DFT results

When a LaZn3Si(100) slab (I4mm) (6.2 Å thin film) is calculated with vdW-DF2, the density of states within about 0.2 eV of the Fermi level is 0.505 states/eV per atom.
We ran PBEsol on Ba-site Y in BaRh3Ge2 (P6/mmm) (1 in every 6 substituted) and found that its substitution energy is -0.64 eV.
When Sc3ZnN (Imma) is calculated with vdW-DF-C09 (remark: doubtful: it includes the strain energy of another functional's geometry), the formation energy is -1.24 eV/atom.
We ran PBEsol+D3(BJ) on a ZnP2(100) slab (Pna2_1) (9.2 Å thin film) and found that its ionization potential is 4.98 eV.
We ran PBEsol on a La2Ir2Pt2P3(100) slab (I-4m2) (6.1 Å thin film) and found that its surface energy is 1.67 J/m2.
We ran PBEsol on a Fe3Ni7(100) slab (C2/m) (12.4 Å thin film) and found that its density of states within about 0.2 eV of the Fermi level is 0.860 states/eV per atom, its spin polarisation near the Fermi level is -59.62 % and its largest spin moment on one atom is 3.093 μB.
We ran PBEsol on a double perovskite LiLa2ReO6(010) slab (11.3 Å thin film) and found that its density of states within about 0.2 eV of the Fermi level is 0.322 states/eV per atom and its spin polarisation near the Fermi level is 95.06 %.
We ran HSE06 on Sc2PdGa3 (P6_3/mmc) and found that its calculated band gap is 0.00 eV.
When In3Al2GaN5As (Cm) is calculated with PBEsol, the density of states within about 0.4 eV of the Fermi level is 0.091 states/eV per atom and the energy of mixing from In3Ga3N5As and In3Al3N5As in the Cm structure is -10.44 meV/atom.
We ran r2SCAN on the (100) surface of Mg2Zn3Te5 (I-4m2) (8.8 Å film) and found that its electron affinity is 3.26 eV.
When Au7CuSn8 (P-3m1) is calculated with PBEsol, the density of states within about 0.4 eV of the Fermi level is 0.351 states/eV per atom.
When hexagonal CrSi2 is calculated with MS-B86bl, the calculated widest gap near the Fermi level is 0.663 eV and the calculated gap between filled and empty levels is 0.663 eV. As measured, CrSi2 (P6222) has a band gap of 0.35 eV (C40 hexagonal, indirect).
When a neutral vacant Mo site in TaVMoC2 (R3m) (35-atom host supercell) is calculated with HSEsol, the density of states within about 0.4 eV of the Fermi level is 0.398 states/eV per atom.
When Al-site As in Ti3AlC2 MAX phase (1 in every 8 substituted) is calculated with r2SCAN, the substitution energy is -0.85 eV.
We ran MS1 on Ti-site Ba in tetragonal SrTiO3 (1 in every 8 substituted) (remark: doubtful: it includes the strain energy of another functional's geometry) and found that its substitution energy is 10.12 eV.
When ScPd5Zn4 (P4/mmm) is calculated with PET-OMAD-S (machine-learned potential), the volume is 14.4 Å³/atom.
When the neutral In self-interstitial in YIn3Te4 (R-3m) (32-atom host supercell, chemical potentials taken from the elemental phases) is calculated with LDA (remark: doubtful: it includes the strain energy of another functional's geometry), the formation energy is 0.43 eV.
We ran BEEF-vdW on GeCr2VS6 (R3) and found that its magnetic moment is 0.73 μB/atom.
When a neutral S vacancy (site 5 of 6) in Cd2Zn5S6Se (R3m) (42-atom cell) is calculated with r²SCAN+rVV10, the calculated widest gap near the Fermi level is 0.738 eV and the calculated gap between filled and empty levels is 0.738 eV.
When the (110) surface of ScAgCuIn (F-43m) (9.2 Å film) is calculated with HSE12 (remark: doubtful: it includes the strain energy of another functional's geometry), the surface energy is 1.29 J/m2.
When a neutral Pd-on-Ge antisite (site 2 of 3) in Y2Pd3RhGe4 (P-4m2) (40-atom cell) is calculated with r²SCAN+D3(BJ)-ATM, the density of states within about 0.4 eV of the Fermi level is 0.470 states/eV per atom.
When a Ti5RhPd4(110) slab (P4/mmm) (8.0 Å thin film) is calculated with PBEsol, the surface energy is 2.13 J/m2.
We ran TM on HfZrCrMn3 (R3m) (remark: doubtful: it includes the strain energy of another functional's geometry) and found that its energy of mixing from Zr2CrMn3 and Hf2CrMn3 in the R-3m structure is 1.351 meV/atom.
When Ca-site Zr in CaCuO2 (P4/mmm) (1 in every 8 substituted) is calculated with r²SCAN+D3(BJ)+SOC (remark: doubtful: it includes the strain energy of another functional's geometry), the substitution energy is -1.69 eV.
When a K2NaCdF6(100) slab (I4/m) (9.0 Å thin film) is calculated with PBEsol, the work function is 7.67 eV.
When a PuOs2Si2(100) slab (I4/mmm) (4.1 Å thin film) is calculated with r2SCAN (remark: doubtful), the surface energy is 2.31 J/m2.
When a Hf4Sb2AsP(11-20) slab (P-3m1) (3.8 Å thin film) is calculated with HISS (remark: doubtful: it includes the strain energy of another functional's geometry), the surface energy is 1.08 J/m2.
When a Cu7Al3(110) slab (C2/m) (3.6 Å thin film) is calculated with LDA (remark: doubtful: it includes the strain energy of another functional's geometry), the surface energy is 1.77 J/m2.
We ran r²SCAN+D3(BJ)-ATM on P substituting for Sb in Al5AsSb4 (I-4) (1 in 16) and found that its substitution energy is -0.68 eV.
When Co3SiGe3 (Cm) is calculated with r2SCAN, the density of states within about 0.4 eV of the Fermi level is 0.750 states/eV per atom.
We ran AM05 on an ordered In0.2Al0.8P(100) slab (I-4) (17.5 Å thin film) (remark: doubtful: it includes the strain energy of another functional's geometry) and found that its surface energy is 1.49 J/m2.
When a Pd2NiAu(110) slab (P4/mmm) (5.9 Å thin film) is calculated with r2SCAN, the density of states within about 0.2 eV of the Fermi level is 0.553 states/eV per atom, the spin polarisation near the Fermi level is -58.50 % and the largest spin moment on one atom is 1.314 μB.